Calculated properties

## NiGeF6 [R-3]
DFT-r2SCAN results
formation energy: -2.52 eV/atom

## Mg2Rh3As3 [Immm]
DFT-r2SCAN results
net magnetic moment: 0.00 μB/atom

## AgCuHgSnSe4 [I-4]
HSE06+D3 results
formation energy: -0.30 eV/atom

## K3W2N5(101) slab [I41]
DFT-r2SCAN results
remark: may be polar
surface energy: 0.84 J/m2

## Ti3Ga3C5 [P63/mmc]
DFT-r2SCAN results
density: 5.63 g/cm³
energy above competing phases: 290 meV/atom
cohesive energy: 5.76 eV/atom
states at Fermi level: 0.13 per eV per atom

## Sr3SnCl8 [I4/mmm], (112) surface
DFT-r2SCAN results
ionization energy: 7.08 eV

## Bi4Ta2O11 [P-1]
DFT-HSE06 results
formation energy: -1.93 eV/atom

## Fe2O2(TeO3) [P21/c]
r2SCAN+U results
shear modulus: 58 GPa
Young's modulus: 146 GPa

## Fe3Al [Fm-3m], (110) surface
DFT-r2SCAN results
adsorption energy of O by r2SCAN: -1.178 eV

## La5As4Se(001) slab [Immm]
r2SCAN+rVV10 results
work function: 2.53 eV

## Sr2CaIrO6 [P21/c], Va_O^{0} center, under oxygen-rich conditions
DFT-r2SCAN results
formation energy: 3.34 eV

## CaCe2P3 [P-3m1]
DFT-r2SCAN results
volume: 25.2 Å³/atom